v2-sregTM run on Sc3ZrPd2(110) (space group P4/mmm), slab thickness = 9.3 Å (remark: doubtful) finished: average DOS within approximately ±0.2 eV of the Fermi level = 0.818 states/eV per atom